Calculations on the reaction Hf(NMe2)4 → HfC8H24N4(H)* (in which the surface's O-H bond parts, with what it took from the surface in brackets; Hf(NMe2)4 = tetrakis(dimethylamido)hafnium) at a full inhibitor layer of 1,3-dimethylimidazol-2-ylidene (bound by IMe + H* → C5H9N2*; 0.8 per nm²) on amorphous HfO2 with 6.7 OH per nm² (1.19 nm² cell, gas at 10 Pa) with transition-state theory on rev-vdW-DF2//r2SCAN+rVV10 (remark: not checked against measurements; crowded by its periodic images; one patch of a glass that a learned potential made; with estimated vibrations) yield a log10(k/s⁻¹) from the adsorbed state at 250 °C of 10.9. Calculations on a free-standing (001) film of 6 cation layers cut from β (C2/m) Ga2O3 (indexed on a 12.2 × 3.0 × 5.8 Å cell, at -2% biaxial strain, bare) with one-shot HSE06 on r2SCAN+rVV10 orbitals and geometries (remark: this method missed its lab check; the k-mesh can miss a band edge) yield an ionization energy from the bulk VBM averaged over both surfaces of 9.21 eV. With B2GP-PLYP-D3(BJ)//ωB97X-D3(BJ), we obtain for the gas-phase ion-pair formation e⁻ + SiMe2(OH)2 → SiMe(OH)2⁺ + CH3⁻ + e⁻ (remark: not checked against measurements) a thermochemical onset at 0 K of 10.29 eV. With r2SCAN+rVV10, we obtain for one Xe atom in hydrogenated a-C containing 36 atom % H (C96H54 supercell) (site of lowest insertion energy in one supercell, nearest atom of the unperturbed glass 2.79 Å from its center, tightest contact Xe–H 2.85 Å, thermal motion neglected) (remark: the glass is a bond-switching model) a QTAIM charge of Xe of 0.03 e, a largest single-atom displacement of the glass network of 0.23 Å and an E_strain (glass) of 0.02 eV. Calculations on the reaction [C2H2N3]* + HfCl4 → Cl* + [C2H2N3]HfCl3 at a full inhibitor layer of 1,2,4-triazole (bound by triazole + NH2* → C2H2N3* + NH3; 3.4 per nm²), less one molecule per cell, on amorphous Si3N4 with surface densities of 4.3 NH2 and 4.3 NH per nm² (surface cell area 1.16 nm², p = 10 Pa) with transition-state theory on optB88-vdW//r2SCAN+rVV10 (remark: not checked against measurements; its edge-sharing tetrahedra may be unusually reactive; one patch of a glass that a learned potential made; the slab has a lower form; with estimated vibrations) yield an Arrhenius activation energy of the gaseous product's desorption step, 250 °C of 0.92 eV and a log10(k_des/s⁻¹) of the gaseous product at 250 °C of 9.2. Calculations on the aqueous-phase hydrolysis of the B-N linkage by water in the B(OH)2-NHSiH3 cluster representing SiBN (in neat water with 3 additional explicit waters, associative route) with ωB97M-V/SMD//B3LYP-D4 (remark: this method missed its lab check) yield an electronic energy of the entrance-channel complex relative to the separated-reactant asymptote of -28.5 kJ/mol, a TS1 electronic energy relative to the free reactants (B-O bond forms) of 14.4 kJ/mol, an Eel(INT1, adduct) − Eel(separated reactants) of 12.0 kJ/mol, an electronic energy of TS2 (3 H transfers) relative to the separated reactants of 38.5 kJ/mol, an electronic energy of the second reaction intermediate (adduct) measured from the reactants at infinite separation of -33.8 kJ/mol and an electronic energy of the third transition state (B–N bond breaking) with respect to the separated reactants of -19.4 kJ/mol. With DFT-r2SCAN, we obtain for an O atom (bonded to 3 In; 3.06 Å from the defect) at an O vacancy (charge 0; the missing O was bonded to 3 In and 1 Ga; nearest metals Ga at 1.6 Å, In at 1.9 Å, In at 2.4 Å, In at 2.4 Å and Ga at 3.5 Å) in non-crystalline In–Ga–Zn oxide with [In]:[Ga]:[Zn] = 2:1:2 (remark: not checked against measurements; a learned potential made the glass; with the core hole its sign may differ) an initial-state O 1s core-level shift (CLS) from the mean O binding energy in the defect-free film of -0.24 eV and an initial-state chemical shift of the O 1s XPS binding energy from the same atom's defect-free value of 0.23 eV. With ωB97M-V//ωB97X-D3(BJ), we obtain for the CH2Br⁺ + CH3 + 2e⁻ channel in electron ionization of gas-phase C2H5Br (parent molecule: bromoethane) a thermochemical onset at 0 K of 12.40 eV. With CCSD(T)//ωB97X-D3(BJ), we obtain for the unimolecular decomposition of MnBr(CO)(g) to Mn(CO)(g) and Br(g) (remark: not checked against measurements; spin-contaminated; a ligand is only loosely held, with no true bond) a bond dissociation energy D_0 of 3.25 eV. With RPBE, we obtain for a Nb_Ru-V_Ru pair in hcp Ru (in the most stable geometry along its diffusion pathway) (remark: a rival form or path lies close; the same calculation in PBEsol missed its lab check) a defect relaxation volume of -0.2 Å^3. With PBE0-D3(BJ)//ωB97X-D3(BJ), we obtain for the gas-phase dissociative ionization e⁻ + AsClBr2 → AsClBr + Br⁺ + 2 e⁻ (remark: not checked against measurements) a thermochemical onset at 0 K of 14.34 eV. With DFT-r2SCAN, we obtain for the Σ5 (210)[001] symmetric tilt grain boundary in fcc Ir (pulled along its normal at 0 K with the lateral lattice held, 30-site bicrystal 3.9 Å across at its narrowest with boundaries 13 Å apart, 450 eV cutoff, strain counted from the clean bicrystal's length) a distance between the Ir-Ir neighbours that the load stretches most (at 0% strain) of 2.80 Å and a maximum void radius under 0% tensile strain, atomic radii not subtracted of 2.2 Å. With ωB97X-D3(BJ), we obtain for the transition state of the gas-phase insertion Pt(CH3)2(cod) + SiCl2 → Pt(SiCl2CH3)(CH3)(cod) (singlet path; cod: 1,5-cyclooctadiene) a Pt-C distance (breaking bond) of 2.30 Å, a Mayer bond order (MBO) of the Pt–C bond being broken of 0.63, a d(Pt–Si) of the forming bond of 2.27 Å, a Mayer bond order of the forming Pt-Si bond of 0.82, a d(Si–C) of the forming bond of 2.49 Å and a Mayer bond order of the forming Si-C bond of 0.42. Calculations on the formation of the CF3OCF2⁺/H⁻ ion pair in electron collisions with free CF3OCHF2 molecules (parent molecule: difluoromethyl trifluoromethyl ether) with ωB97M-V//ωB97X-D3(BJ) (remark: not checked against measurements) yield a thermochemical onset at 0 K of 11.71 eV. With r2SCAN on r2SCAN+rVV10 geometries, we obtain for the reaction Si-O + HF → Si-F + H-O of one molecule with one Si-O bond in amorphous SiO2 with one OH group to six Si (modelled as Si36O75H6) (at one 1.61 Å bond picked for a low transition state, with the attacked Si bonded to 4 O, and the leaving O to 2 Si at an angle of 130° to the bond) (remark: barely checked against measurements; the glass is a bond-switching model; probably about 0.2 eV too low, to judge by coupled cluster on molecules; the attacked bond doesn't fully break) a transition-state energy relative to the gas-phase molecule and pristine glass of 0.58 eV and an Ea (from the molecule's lowest state next to the bond) of 0.97 eV. Calculations on Sc-doped polar orthorhombic (Pca2_1) Hf0.5Zr0.5O2 with Sc on 6.25% of cation sites, compensating vacancies on 1.56% and uncompensated vacancies on 1.56% of the O sites (no applied stress, one SQS realization with cell contents Hf15Zr15Sc2O62) with DFT-HSE06 (remark: not checked against measurements) yield a bulk modulus (Voigt–Reuss–Hill average) of 207 GPa and an arithmetic mean of the Voigt and Reuss shear moduli of 104 GPa. With RPBE//rev-vdW-DF2, we obtain for the reaction Mo(C6H6)* → Mo(cyclo[CCHCHCHCHCH])* + H* on Mo/N-terminated β-Mo2N(001) an activation energy (Ea) relative to the adsorbed reactant state of 0.98 eV. Calculations on an In atom (bonded to 5 O; 3.85 Å from the defect) at an O vacancy holding two H (charge +2; as one H on metal and a hydroxyl; the missing O was bonded to 2 In and 2 Zn; nearest metals Zn at 1.9 Å, Zn at 2.0 Å, In at 2.3 Å, In at 2.7 Å and Ga at 3.5 Å) in low-density non-crystalline InGaZnO4 (mass density 5.24 g/cm³) with LAK on r2SCAN geometries (remark: such values missed their lab check, which had only other elements; a learned potential made the glass; the sign means little, as η is near 1) yield a nuclear quadrupole interaction constant C_Q(¹¹⁵In) of 239 MHz. Calculations on the gas-phase dissociative ionization e⁻ + GaMeI2 → GaMeI + I⁺ + 2 e⁻ with CCSD(T)//ωB97X-D3(BJ) (remark: not checked against measurements) yield a thermochemical onset at 0 K of 13.33 eV. With optB88-vdW//r2SCAN+rVV10, we obtain for the reaction [C5H9O2]* + MoO2Cl2 → Cl* + [C5H9O2]MoO2Cl at a full inhibitor layer of pivalic acid (bound by tBuCOOH + OH* → C5H9O2* + H2O; 3.6 per nm²), less one molecule per cell, on amorphous Al2O3 with 7.2×10¹⁴ OH/cm² (1.11 nm² surface unit cell) (remark: not checked against measurements; from a constrained structure, not a true saddle; one patch of a glass that a learned potential made; the products lie above the transition state; the slab has a lower form) an ETS − E(separated reactants) of 0.77 eV. With DFT-r2SCAN, we obtain for an excess Mo atom in non-crystalline GeO2 (net charge +1, mean of the cells) (remark: not checked against measurements; a learned potential made the glass; charge or spin leaves the guest in some cells; a lower path may be missing) an Em for migration 10 Å away from the lowest-energy site of 4.88 eV. With r2SCAN with HSE06 band edges, we obtain for Y_C in 3C-SiC (F-43m, cubic) (dopant-favourable growth limit, (Δμ_Y, Δμ_C) = (-1.62, -0.4) eV with respect to the elements) (remark: not converged with the cell's size; not checked against measurements) a formation energy in the +2 charge state with the Fermi level at the valence band maximum of 7.94 eV, a formation energy in the +1 charge state with the Fermi level at the valence band maximum of 9.68 eV, a formation energy in the 0 charge state with the Fermi level at the valence band maximum of 11.44 eV, a formation energy in the -1 charge state with the Fermi level at the valence band maximum of 13.99 eV and an energy of defect formation with the Fermi level at the gap centre of 10.16 eV. Calculations on the reaction MoCl5 → MoCl4* + Cl* at a full inhibitor layer of 1,2,4-triazole (bound by triazole → C2H2N3* + ½ H2; 5.6 per nm²) on bare TiN(100) (1.78 nm² cell) with r2SCAN+rVV10 (remark: its electronic state is in doubt) yield a length of the reacting Mo–Cl bond in the transition-state structure of 4.40 Å and a length of the reacting Cl–Ti bond in the transition-state structure of 4.24 Å. With DFT-HSE06, we obtain for Y5Pt3 (P63/mcm, hexagonal) (r2SCAN-optimized geometry) a specific Sharvin conductance, (0001) plane of 0.516 ×10¹⁵ S/m², a specific Sharvin conductance, (10-10) plane of 0.287 ×10¹⁵ S/m², a specific Sharvin conductance, (11-20) plane of 0.285 ×10¹⁵ S/m² and a specific Sharvin conductance, (10-11) plane of 0.434 ×10¹⁵ S/m².